DFT results

Calculations on the abstraction TiBr4(g) + H(g) → TiBr3(g) + HBr(g) with transition-state theory with Eckart tunneling on PBE0-D3(BJ)//ωB97X-D3(BJ) (remark: not checked against measurements) yield a log10(k_∞/cm³ molecule⁻¹ s⁻¹) at 100 °C of -10.9, a log10(k_∞/cm³ molecule⁻¹ s⁻¹) at 200 °C of -10.6, a log10(k_∞/cm³ molecule⁻¹ s⁻¹) at 300 °C of -10.4 and a log10(k_∞/cm³ molecule⁻¹ s⁻¹) at 400 °C of -10.2. With transition-state theory on r²SCAN+rVV10, we obtain for the reaction Si-F + HF → Si-F + HF of one molecule with one Si-F bond in fluorosilicate glass (SiOF) with 7% F (modelled as Si36F8O68) (at one 1.59 Å bond picked as typical, with the attacked Si bonded to 1 F and 3 O, and the leaving F to 1 Si) (remark: not checked against measurements; the glass is a bond-switching model; may be several orders of magnitude too high; no tunnelling or back reaction) a decadic logarithm of the rate coefficient in s⁻¹ for a molecule in the site neighbouring the bond at 25 °C of -14.7 and a decadic logarithm of the rate in s⁻¹, normalised per bond, with the dissolved molecules in equilibrium with 1 bar of gas at 25 °C of -14.8. Calculations on a single F adatom on W(110) with RPBE (remark: not checked against measurements) yield an adatom binding energy relative to the free atom (negative = bound) of -4.664 eV. Calculations on the reaction HfI4 → HfI3* + I* at a full inhibitor layer of trimethoxy(propyl)silane (bound by Si(nPr)(OMe)3 → SiC6H15O3* + ½ H2; 1.9 per nm²) on clean ruthenium (0001) surface (1.57 nm² cell) with rev-vdW-DF2//r²SCAN+rVV10 (remark: not checked against measurements; the inhibitors move aside, over an unknown barrier; the top may be a constrained point on the way into the layer) yield an apparent barrier (transition state vs. separated reactants) of -0.53 eV and a shift of the transition-state energy by the inhibitor, inhibited less uninhibited surface, each at its best site of 4.40 eV. With B2GP-PLYP-D3(BJ)//ωB97X-D3(BJ), we obtain for the gas-phase dissociative ionization e⁻ + AlH3(C2H4) → AlH3⁺ + C2H4 + 2 e⁻ (remark: not checked against measurements) an E_th (thermochemical, 0 K) of 10.72 eV. With optB88-vdW//r²SCAN+rVV10, we obtain for the reaction RuO4 → RuO3* + O* at a full inhibitor layer of butylamine (bound by BuNH2 → C4H10N* + ½ H2; 5.6 per nm²) on bare TiN(100) surface (1.78 nm² cell) (remark: not checked against measurements; an unconfirmed saddle; other bonds change too; the inhibitors move aside, over an unknown barrier) an apparent barrier (transition state vs. separated reactants) of -4.72 eV and a shift of the transition-state energy by the inhibitor, inhibited less uninhibited surface, each at its best site of 1.35 eV. Calculations on Na on Ga's site in wurtzite GaN (P63mc) (charge +1, spin 3/2, about C3v symmetry, nucleus: Ga with 4 N at 1.93 to 1.94 Å, 1.94 Å from the atom with the most spin, mean of 6 alike) with r²SCAN on HSE06 geometries (remark: the isotropic part lacks core polarization; in a test radical the isotropic part was over 25% off the all-electron value) yield an A_iso(⁶⁹Ga) of -33.3 MHz and a ⁶⁹Ga anisotropic hyperfine parameter b (A∥ = a + 2b) of 0.60 MHz. With DFT (r2SCAN), we obtain for an O atom (neighbours Ga at 1.92 Å (which has 6 O), In at 2.08 Å (6 O), In at 2.13 Å (5 O); 3.02 Å from the defect) at interstitial H (charge -1; as H on metal; nearest metals In at 1.8 Å, Ga at 2.1 Å, Ga at 3.1 Å, Ga at 3.4 Å and Ga at 3.7 Å) in amorphous indium gallium oxide with an atomic In:Ga ratio of 1:2 (remark: not checked against measurements; a learned potential made the glass; usually not the lowest form at this charge; without the cell's charged background, about 0.2 eV higher per unit of positive charge; with the core hole its sign may differ) an initial-state ΔBE(O 1s) vs. the O mean in the defect-free film of -1.20 eV and an O 1s binding energy shift without final-state effects, relative to the same atom in the absence of the defect of -0.53 eV. Calculations on the reaction C4H7O* + H2O → butanal + OH* at a full inhibitor layer of butanal (bound by butanal → C4H7O* + ½ H2; 5.9 per nm²) on bare Mo(110) (1.54 nm² cell, gas at 10 Pa) with transition-state theory on r²SCAN+rVV10 (remark: this method missed its lab check on layers' densities and losses; a higher saddle may lie on the way; the reference surface relaxed to a lower form) yield a k_B T² d ln k/dT for the reaction from the adsorbed state at 250 °C of 0.47 eV, a log10(A / s⁻¹) for the reaction from the adsorbed state at 250 °C of 10.8, a log10 of the forward rate constant from the adsorbed state (s⁻¹) at 250 °C of 6.3, a log10 of the reverse rate constant in s⁻¹ at 250 °C of 3.8 and a decadic logarithm of the reaction probability per incident molecule at 250 °C of -7.6. Calculations on LaPdTl (P-62m) (r2SCAN structure) with r²SCAN + spin-orbit coupling + Boltzmann transport with a constant mean free path (remark: the same calculation in r2SCAN missed its lab check; so anisotropic that a polycrystal's value can lie far from the mean) yield an apparent carrier density 1/(e·abs(⟨R_H⟩)) at 295 K of 1.14 ×10²² cm⁻³ and a carrier Hall mobility normalised to a mean free path of 1 nm at 295 K of 2.55 cm² V⁻¹ s⁻¹. With ωB97M-V//ωB97X-D3(BJ), we obtain for the gas-phase dissociative ionization e⁻ + MoCp2(OMe) → MoCp2 + OCH3⁺ (rearranged) + 2 e⁻ (remark: not checked against measurements) an E_th (thermochemical, 0 K) of 9.82 eV. Calculations on a wurtzite Al0.67Sc0.33N(0001) thin-film capacitor with its top and bottom Al(111) electrodes shorted together (8 cation planes thick, ordered alloy with zigzag chains of the rarer cation, fcc Al strained to fit the film, abrupt single-domain model, with 2/3 N added for each outermost cation at its top interface, polarized away from the top interface) with LDA on r²SCAN+rVV10 geometries (remark: not checked against measurements; an electrode reconstructed; an electrode reconstructed in the reference capacitor; includes any change in the interface's reconstruction) yield an uncorrected N incorporation energy at the stoichiometric interface, referenced to N2 at 0 K of -2.75 eV per N added. With scalar-relativistic CCSD(T), we obtain for a two-atom system of uncharged F and Co in free space (lowest electronic state found, head-on collision, by centre-of-mass energy) (remark: not checked against measurements) a minimum interatomic separation R_min in a collision at 1000 eV of 0.3934 Å and a minimum interatomic separation R_min in a collision at 3000 eV of 0.2486 Å. With hybrid DFT (HSE06), we obtain for a complex of substitutional zinc and an interstitial oxygen atom in Si (in its lowest form at each charge) a relaxation volume of the defect with charge -1, electron chemical potential at the VBM of 13.5 Å³, a trace of the relaxation volume tensor for q = -1, E_F at the CBM of 16.4 Å³, a min. slope of formation energy vs. (001) biaxial tensile strain across orientational variants of the defect, q = -1, E_F = VBM of -128 meV/%, a maximum dE_f/dε over defect orientations for biaxial tensile strain in the (001) plane, q = -1, E_F at the VBM of -55 meV/%, a dE_f/dε for uniaxial stress ∥ [110] (ε > 0 in tension, q = -1, E_F = E_VBM, min. over orientations) of -117 meV/% and a maximum strain derivative of the defect formation energy over orientations, uniaxial tension along [110], charge state -1, Fermi level at the VBM of -3 meV/%. Calculations on Ti7Cl16 (Pnnm) with rev-vdW-DF2 (remark: not checked against measurements; open d shells are described poorly without a U) yield a Δ_fG at T = 200 °C, harmonic, referenced to Ti(s) + Cl2(g) at p(Cl2) = 1 bar of -1.446 eV per atom, a Δ_fG at T = 300 °C, harmonic, referenced to Ti(s) + Cl2(g) at p(Cl2) = 1 bar of -1.388 eV per atom and a Δ_fG at T = 400 °C, harmonic, referenced to Ti(s) + Cl2(g) at p(Cl2) = 1 bar of -1.331 eV per atom. With dielectric-dependent range-separated hybrid r²SCAN, we obtain for H adatom on freestanding monolayer 1T-SnS2 (remark: such values missed their lab check) a charge-state transition level (+/0) referenced to the VBM of 2.46 eV, a donor ionization energy (+/0) of 1.12 eV, an absolute (+1/0) transition level (vacuum level = 0) of -5.56 eV, an acceptor ionization energy (0/-) of 3.00 eV, a charge-state transition level (0/-) under the CBM of 0.58 eV and an absolute (0/-1) transition level (vacuum level = 0) of -5.02 eV.